GGA-PBEsol gives orthorhombic ordered Ba0.5Sr0.5TiO3 [No. 44] a ΔH_mix relative to BaTiO3 (Amm2) and SrTiO3 (Amm2) of 6.406 meV per atom.